Calculated properties

Task: estimate the HSE result for a Ge_{Y} center in Y₀.₄O₀.₆ glass (⟨…⟩ over sites) (remark: this method failed its lab check; a learned potential made the glass).
Answer: U_eff = E(q+1) + E(q−1) − 2E(q) at q = 0 -1.64 eV

Q: What does HSE give for N vacancy in amorphous Si4O5N2 (mean over sites) (remark: this method failed its lab check in oxides; a learned potential made the glass; HSE06 spreads holes too much in silica; only 3 of 6 sites gave a value)?
A: The U_eff = E(q+1) + E(q−1) − 2E(q) at q = +1 is 3.29 eV.

Task: estimate the HSE result for an Agᵢ center in Al₀.₂₅Hf₀.₁₂₅O₀.₆₂₅ glass (⟨…⟩ over sites) (remark: this method failed its lab check; a learned potential made the glass).
Answer: U_eff = E(q+1) + E(q−1) − 2E(q) at q = +2 0.57 eV, U_eff = E(q+1) + E(q−1) − 2E(q) at q = +1 3.86 eV and U_eff = E(q+1) + E(q−1) − 2E(q) at q = 0 -0.79 eV